Calculations on monoclinic Cu2Cl3 (copper chloride) (Cc) with r2SCAN+U yield an energy above hull of 50 meV/atom. Calculations on tetragonal Sr-Pd-Pt-Zn compound Sr2Pd3PtZn4 (P-4m2) with r²SCAN yield a field gradient Vzz (Pt) of 18.7 ×10²¹ V/m² and a field gradient's asymmetry (Pt) of 0.00. With HSE06 + spin-orbit coupling, we obtain for electron carriers in hexagonal La3AgSnS7 (lanthanum silver tin sulfide) (P6_3) a highest power factor over relaxation time (300 K) of 13 ×10¹⁰ W/(m K² s), a highest power factor over relaxation time (600 K) of 25 ×10¹⁰ W/(m K² s) and a highest power factor over relaxation time (900 K) of 29 ×10¹⁰ W/(m K² s). With r2SCAN+U, we obtain for tetragonal RbEu2Br5 (rubidium europium bromide) (I4/mcm) a Curie Weiss temperature of 7.4 K. Calculations on YCrIrO6 (P-31c) with r2SCAN + spin-orbit coupling yield an orbital moments (spins along c, Ir) of 0.023 μB, an orbital moments (spins along c, O) of 0.014 μB, an orbital moments (spins along [1 −1 0], Ir) of 0.042 μB and an orbital moments (spins along [1 −1 0], O) of 0.013 μB. With r2SCAN+U+rVV10, we obtain for triclinic NH4CoCl3 (P1) a volume of 13.7 Å³/atom. Calculations on tetragonal Ba-Pt-Ag-Sn compound Ba2PtAg3Sn4 (P-4m2) with r²SCAN yield a field gradient's asymmetry (Ba) of 0.02, a field gradient Vzz (Pt) of 6.59 ×10²¹ V/m² and a field gradient's asymmetry (Pt) of 0.00. Calculations on the Mössbauer hyperfine parameters of 193Ir in monoclinic ZnIrCl6 (zinc iridium chloride) (C2) with r2SCAN+rVV10 yield a quadrupole splitting (Ir) of 0.64 mm/s, a field gradient Vzz (Ir) of 4.18 ×10²¹ V/m² and a field gradient's asymmetry (Ir) of 0.01. With r²SCAN, we obtain for orthorhombic Ca-Ir-Zn compound Ca3IrZn2 (Pnma) a field gradient Vzz (Ir) of 12.5 ×10²¹ V/m², a field gradient's asymmetry (Ir) of 0.50, a quadrupole coupling size (Ir) of 247 MHz and a highest NQR line (Ir) of 129 MHz. With r²SCAN, we obtain for Mg14HfAl (Amm2) an electrons outside the atoms per formula unit of 0.70. With r2SCAN + spin-orbit coupling, we obtain for tetragonal Ta-V-Co compound TaV2Co5 (I4/mmm) a magnetic anisotropy constant of 0.35 MJ/m³, a magnetic anisotropy energy of 0.030 meV per magnetic atom, a magnetic anisotropy field of 0.91 T, a magnetic hardness parameter of 0.69 and a bound on the energy product of 182 kJ/m³. With GW (G₀W₀@r2SCAN), we obtain for rhombohedral Sr3Lu4O9 (strontium lutetium oxide) (R3) a calculated band gap of 5.64 eV.